Calculated properties

| Formula | Space group | System | Theory | Remark | Result |
|---|---|---|---|---|---|
| rhombohedral lanthanum aluminate | R3̄c | (Sr_La–Hf_Al) defect complex, energetically preferred configuration in each charge state | DD-r²SCAN | rough, as the host's stress is far from linear; the supercell may bias an open shell's anisotropy; not checked against measurements | slope of the formation energy with tensile biaxial strain in the (001) plane (charge +1, Fermi level at the valence band top) -341 meV/%; slope of the formation energy with tensile strain under uniaxial stress along [100] (charge +1, Fermi level at the valence band top, minimum over orientations) -140 meV/%; slope of the formation energy with tensile strain under uniaxial stress along [100] (charge +1, Fermi level at the valence band top, maximum over orientations) -48 meV/% |
| beta-silicon nitride | - | (Mg_Si–C_N) defect complex, energetically preferred configuration in each charge state | DD-r²SCAN | the supercell may bias an open shell's anisotropy; not checked against measurements | slope of the formation energy with tensile biaxial strain in the (001) plane (charge 0) -382 meV/%; slope of the formation energy with tensile strain under uniaxial stress along [100] (charge 0, minimum over orientations) -158 meV/%; slope of the formation energy with tensile strain under uniaxial stress along [100] (charge 0, maximum over orientations) -42 meV/% |
| α-alumina | - | (Zn_Al–Zn_Al) defect complex, energetically preferred configuration in each charge state | HSEsol | the supercell may bias an open shell's anisotropy; not checked against measurements | slope of the formation energy with tensile biaxial strain in the (001) plane (charge -1, Fermi level at the valence band top) -345 meV/%; slope of the formation energy with tensile strain under uniaxial stress along [100] (charge -1, Fermi level at the valence band top, minimum over orientations) -149 meV/%; slope of the formation energy with tensile strain under uniaxial stress along [100] (charge -1, Fermi level at the valence band top, maximum over orientations) -105 meV/% |
| monoclinic HfO2 | P21/c | interstitial Fe, in its lowest form at each charge | r²SCAN | the supercell may bias an open shell's anisotropy; not checked against measurements | slope of the formation energy with tensile biaxial strain in the (001) plane (charge +3, Fermi level at the valence band top) -139 meV/%; slope of the formation energy with tensile strain under uniaxial stress along [100] (charge +3, Fermi level at the valence band top) 5 meV/% |
| alpha-quartz GeO2 | P3121 | N on O's site next to Y on Ge's site, in its lowest form at each charge | r²SCAN | the pair may not be bound; the supercell may bias an open shell's anisotropy; not checked against measurements | slope of the formation energy with tensile biaxial strain in the (001) plane (charge -1, Fermi level at the valence band top) -84 meV/%; slope of the formation energy with tensile strain under uniaxial stress along [100] (charge -1, Fermi level at the valence band top, minimum over orientations) -57 meV/%; slope of the formation energy with tensile strain under uniaxial stress along [100] (charge -1, Fermi level at the valence band top, maximum over orientations) 18 meV/% |
| monoclinic ZrO2 | P21/c | Mg on Zr's site next to N on O's site, in its lowest form at each charge | DD-r²SCAN | the supercell may bias an open shell's anisotropy; not checked against measurements | slope of the formation energy with tensile biaxial strain in the (001) plane (charge 0) 15 meV/%; slope of the formation energy with tensile strain under uniaxial stress along [100] (charge 0) -51 meV/% |
| bixbyite indium oxide | - | (Mo_In–Al_In) defect complex, energetically preferred configuration in each charge state | HSE | the supercell may bias an open shell's anisotropy; not checked against measurements | slope of the formation energy with tensile biaxial strain in the (001) plane (charge +1, Fermi level at the valence band top, minimum over orientations) 162 meV/%; slope of the formation energy with tensile biaxial strain in the (001) plane (charge +1, Fermi level at the valence band top, maximum over orientations) 185 meV/%; slope of the formation energy with tensile strain under uniaxial stress along [110] (charge +1, Fermi level at the valence band top, minimum over orientations) 41 meV/%; slope of the formation energy with tensile strain under uniaxial stress along [110] (charge +1, Fermi level at the valence band top, maximum over orientations) 82 meV/% |
| cubic scandium oxide | Ia3̄ | (Zr_Sc–N_O) defect complex, energetically preferred configuration in each charge state | HSE | the supercell may bias an open shell's anisotropy; not checked against measurements | slope of the formation energy with tensile biaxial strain in the (001) plane (charge +1, Fermi level at the valence band top, minimum over orientations) -70 meV/%; slope of the formation energy with tensile biaxial strain in the (001) plane (charge +1, Fermi level at the valence band top, maximum over orientations) -34 meV/%; slope of the formation energy with tensile strain under uniaxial stress along [110] (charge +1, Fermi level at the valence band top, minimum over orientations) -34 meV/%; slope of the formation energy with tensile strain under uniaxial stress along [110] (charge +1, Fermi level at the valence band top, maximum over orientations) -11 meV/% |
| alpha-calcium fluoride | - | (V_F–Y_Ca) defect complex, energetically preferred configuration in each charge state | DD-r²SCAN | the supercell may bias an open shell's anisotropy; not checked against measurements | slope of the formation energy with tensile biaxial strain in the (001) plane (charge -1, Fermi level at the valence band top, minimum over orientations) -81 meV/%; slope of the formation energy with tensile biaxial strain in the (001) plane (charge -1, Fermi level at the valence band top, maximum over orientations) -71 meV/%; slope of the formation energy with tensile strain under uniaxial stress along [110] (charge -1, Fermi level at the valence band top, minimum over orientations) -23 meV/%; slope of the formation energy with tensile strain under uniaxial stress along [110] (charge -1, Fermi level at the valence band top, maximum over orientations) -18 meV/% |
| monoclinic gallium oxide | - | (Fe_Ga–Cl_O) defect complex, energetically preferred configuration in each charge state | HSE | the supercell may bias an open shell's anisotropy; not checked against measurements | slope of the formation energy with tensile biaxial strain in the (001) plane (charge +1, Fermi level at the valence band top) -130 meV/%; slope of the formation energy with tensile strain under uniaxial stress along [100] (charge +1, Fermi level at the valence band top) -16 meV/% |